Computed values

When the (111) surface of monoclinic palladium telluride Pd<sub>5</sub>Te (C2/m) is calculated with r²SCAN+rVV10, the electron work function is 4.81 eV.

When the (001) surface of CoNi2 (Immm) is calculated with DFT (r2SCAN), the electron work function is 4.50 eV.

When the (116) surface of TaGa2 (I41/amd) is calculated with DFT (r2SCAN), the electron work function is 4.55 eV.

When the (001) surface of monoclinic lanthanum platinum silicide La<sub>2</sub>PtSi<sub>2</sub> (C2/m) is calculated with DFT (r2SCAN), the electron work function is 2.81 eV.

When TiB2 (P6/mmm) is measured, the work function is 3.95 eV (Richardson constant 35 A/cm2/K2, thermionic emission). We ran DFT (r2SCAN) on the (10-11) surface of AlB2-type TiB2 (P6/mmm) and found that its electron work function is 4.52 eV.

When the (105) surface of tetragonal Dy<sub>5</sub>AuTl<sub>4</sub> intermetallic (P4/mmm) is calculated with DFT-PBEsol, the electron work function is 3.77 eV.

We ran DFT (r2SCAN) on the (102) surface of orthorhombic LaNi<sub>3</sub>In<sub>6</sub> intermetallic (Pmmn) (spin-unpolarized) and found that its electron work function is 3.90 eV.

We ran DFT (r2SCAN) on the (101) surface of orthorhombic dicobalt phosphide and found that its electron work function is 4.70 eV.

We ran DFT (r2SCAN) on the (210) surface of orthorhombic tungsten osmium boride W<sub>2</sub>OsB<sub>2</sub> (Pnnm) and found that its electron work function is 5.01 eV.

When the (10-11) surface of rhombohedral palladium selenide Pd<sub>3</sub>Se<sub>2</sub> (R32) is calculated with DFT (r2SCAN), the electron work function is 4.87 eV.

We ran DFT (r2SCAN) on the (1-20) surface of triclinic hafnium zirconium carbide Hf<sub>4</sub>ZrC<sub>4</sub> (P-1) and found that its electron work function is 3.47 eV.

Experimentally, Sb (amorphous) has a work function of 4.55 eV. When the (211) surface of bcc elemental antimony is calculated with r²SCAN+rVV10, the electron work function is 4.13 eV.

We ran DFT (r2SCAN) on the (010) surface of orthorhombic Cu<sub>2</sub>AsS<sub>3</sub> (Cmc2<sub>1</sub>) and found that its electron work function is 5.73 eV.

When the (211) surface of HoPt (Pnma) is calculated with DFT (r2SCAN), the electron work function is 3.40 eV.

We ran r²SCAN+rVV10 on the (301) surface of orthorhombic samarium iridium antimonide SmIrSb (Pnma) and found that its electron work function is 3.50 eV.

When the (102) surface of Pd5AlSb (Pnma) is calculated with DFT (r2SCAN), the electron work function is 4.64 eV.

When the (100) surface of Th2Rh2Cd (P4/mbm) is calculated with r²SCAN+rVV10, the electron work function is 3.75 eV.

We ran DFT-PBEsol on the (103) surface of Ti2NbSb (P4/mmm) and found that its electron work function is 4.32 eV.

We ran DFT (r2SCAN) on the (100) surface of L10 NiPt (P4/mmm) and found that its electron work function is 4.74 eV.

When the (10-4) surface of monoclinic CoPt<sub>3</sub>Bi<sub>8</sub> intermetallic (P2/m) (spin-unpolarized) is calculated with r²SCAN+rVV10, the electron work function is 4.39 eV.

When the (211) surface of tetragonal Th<sub>2</sub>Rh<sub>2</sub>Hg intermetallic (P4/mbm) is calculated with r²SCAN+rVV10, the electron work function is 3.38 eV.

When the (010) surface of Ca4RhIn (P-1) is calculated with DFT (r2SCAN), the electron work function is 3.31 eV.

We ran DFT (r2SCAN) on the (001) surface of ScNbP (Pnma) and found that its electron work function is 3.53 eV.

When the (013) surface of Ru2Si (Pnma) is calculated with DFT (LDA), the electron work function is 5.11 eV.